{"formula": "cubic Na3Bi", "case": "(110) surface plane, thickness t = 8.1 Å", "xc": "PBEsol", "mean nearest-neighbour distance [Å]": 3.165, "film thickness (nucleus to nucleus) [Å]": 5.760, "shortest nearest-neighbor distance [Å]": 3.108}
{"formula": "TiAg", "sg": "P4/nmm", "case": "(110) surface plane, thickness t = 4.0 Å", "xc": "LDA", "mean nearest-neighbour distance [Å]": 2.694, "film thickness (nucleus to nucleus) [Å]": 1.954, "shortest nearest-neighbor distance [Å]": 2.638}
{"formula": "MnVO4", "sg": "Cmmm", "case": "(100) surface, 6.4 Å film", "xc": "PBE", "mean nearest-neighbour distance [Å]": 1.822, "film thickness (nucleus to nucleus) [Å]": 5.918, "shortest nearest-neighbor distance [Å]": 1.734}
{"formula": "TaMoN2", "sg": "P-3m1", "case": "(10-10) surface, 9.9 Å film", "xc": "PBEsol", "mean nearest-neighbour distance [Å]": 2.129, "film thickness (nucleus to nucleus) [Å]": 8.710, "shortest nearest-neighbor distance [Å]": 2.086}
{"formula": "wurtzite CdSe", "sg": "P63mc", "case": "(11-20) surface plane, thickness t = 4.3 Å", "xc": "PBEsol", "mean nearest-neighbour distance [Å]": 2.564, "film thickness (nucleus to nucleus) [Å]": 2.590, "shortest nearest-neighbor distance [Å]": 2.564}
{"formula": "15R-ZnS", "sg": "R3m", "case": "(11-20) surface plane, thickness t = 7.7 Å", "xc": "PBE", "mean nearest-neighbour distance [Å]": 2.292, "film thickness (nucleus to nucleus) [Å]": 6.106, "shortest nearest-neighbor distance [Å]": 2.266}
{"formula": "Sn2Ge2C", "sg": "Cm", "case": "(010) surface, 3.9 Å film", "xc": "PBE", "mean nearest-neighbour distance [Å]": 2.249, "film thickness (nucleus to nucleus) [Å]": 4.158, "shortest nearest-neighbor distance [Å]": 1.918}
{"formula": "rhombohedral LaGaO3", "sg": "R-3c", "case": "(11-20) surface plane, thickness t = 8.4 Å", "xc": "PBE", "mean nearest-neighbour distance [Å]": 2.037, "film thickness (nucleus to nucleus) [Å]": 7.543, "shortest nearest-neighbor distance [Å]": 1.900}
{"formula": "VPtNi", "sg": "C2/c", "case": "(001) surface plane, thickness t = 10.7 Å", "xc": "PBEsol", "mean nearest-neighbour distance [Å]": 2.520, "film thickness (nucleus to nucleus) [Å]": 8.567, "shortest nearest-neighbor distance [Å]": 2.485}
{"formula": "zinc-blende GaP", "case": "(110) surface plane, thickness t = 3.8 Å", "xc": "PBEsol", "mean nearest-neighbour distance [Å]": 2.285, "film thickness (nucleus to nucleus) [Å]": 2.336, "shortest nearest-neighbor distance [Å]": 2.285}
{"formula": "Ga6P3Sb2As", "sg": "C2", "case": "(100) surface plane, thickness t = 18.4 Å", "xc": "r²SCAN", "mean nearest-neighbour distance [Å]": 2.418, "film thickness (nucleus to nucleus) [Å]": 16.98, "shortest nearest-neighbor distance [Å]": 2.326}
{"formula": "CoFe", "sg": "Cmmm", "case": "(100) surface, 6.9 Å film", "xc": "PBEsol", "mean nearest-neighbour distance [Å]": 2.365, "film thickness (nucleus to nucleus) [Å]": 5.511, "shortest nearest-neighbor distance [Å]": 2.340}